{"compound": "ZrMoO4", "space_group": "Cmmm, no. 65", "system": "neutral Mo vacancy, 24-atom supercell, referenced to the pure elements", "method": "PBEsol", "formation enthalpy [eV]": 0.9}
{"compound": "FeIr2", "space_group": "P21/m", "system": "neutral O interstitial, 24-atom cell, Ir-rich", "method": "HSE06", "remark": "doubtful: it includes the strain energy of another functional's geometry", "formation enthalpy [eV]": 2.1}
{"compound": "ordered W0.75Mo0.25S0.5Te1.5", "space_group": "Pmm2, no. 25", "system": "neutral S on the Mo site, 48-atom supercell, referenced to the pure elements", "method": "rVV10", "formation enthalpy [eV]": 3.5}
{"compound": "ordered PbS0.125Se0.875", "space_group": "Pmmm, no. 47", "system": "neutral Pb vacancy (site 4 of 4), 32-atom supercell, referenced to the pure elements", "method": "OFR2", "remark": "doubtful: it includes the strain energy of another functional's geometry", "formation enthalpy [eV]": 2.3}
{"compound": "CaZnSi2N4", "space_group": "I-4, no. 82", "system": "neutral Ca vacancy, 40-atom supercell, referenced to the pure elements", "method": "r2SCAN+D3(BJ)-ATM", "formation enthalpy [eV]": 6.8}
{"compound": "Ta2MoCo8Ni", "space_group": "P3m1, no. 156", "system": "neutral Ni on the Co site (next to 7 Co, 1 Mo, 1 Ni and 3 Ta), 36-atom supercell, referenced to the pure elements", "method": "PBEsol", "formation enthalpy [eV]": -0.1}
{"compound": "ZrSn2Se6", "space_group": "P-3m1, no. 164", "system": "neutral Sn on the Zr site, 36-atom supercell, referenced to the pure elements", "method": "PET-OMat-S+D3(BJ) (machine-learned potential)", "formation enthalpy [eV]": 3.4}
{"compound": "K3Ta2FeO9", "space_group": "P-3m1", "system": "neutral Ta vacancy, 30-atom cell, from the pure elements", "method": "HSE06", "remark": "doubtful: it includes the strain energy of another functional's geometry", "formation enthalpy [eV]": 16.3}
{"compound": "CoAl5", "space_group": "P3m1, no. 156", "system": "neutral interstitial N atom, 48-atom supercell, Co-rich conditions", "method": "r2SCAN", "formation enthalpy [eV]": -0.6}
{"compound": "SrCa2Au", "space_group": "P4mm, no. 99", "system": "neutral Sr on the Ca site (next to 4 Au, 8 Ca and 1 Sr), 32-atom supercell, referenced to the pure elements", "method": "rMS-RPBEl", "remark": "doubtful: it includes the strain energy of another functional's geometry", "formation enthalpy [eV]": 0.3}
{"compound": "Hf2Ir5Pt", "space_group": "Pbam, no. 55", "system": "neutral Ir vacancy (site 1 of 3), 32-atom supercell, referenced to the pure elements", "method": "PBEsol", "formation enthalpy [eV]": 2.9}
{"compound": "Ag2MnGeS4", "space_group": "I-4, no. 82", "system": "neutral interstitial Cu atom, 32-atom supercell, referenced to the pure elements", "method": "WC", "remark": "doubtful: it includes the strain energy of another functional's geometry", "formation enthalpy [eV]": 1.0}